Simulation summary

formula  system  theory  remark  conduction band energy at the Γ point with respect to the CBM in the pristine host [eV]  Γ-valley energy relative to the conduction band edge (doped minus undoped) [eV]  E_Δ − E_CBM (undoped, valley at k = 0.81 k_X) [eV]  change from undoped to doped in the band-edge-referenced energy of the conduction valley 0.81 of the way from the zone centre to X [eV]
germanium (space group Fd-3m) substitutionally doped with thallium to 6.8×10²⁰ atoms/cm³ (1.56 atomic percent)  periodic dopants in the neutral charge state, undoped r2SCAN lattice vectors, spin-orbit effects omitted, bottom of the conduction band taken at L  TASK on r²SCAN geometries  not checked against measurements  -0.077  0.006  0.439  -0.009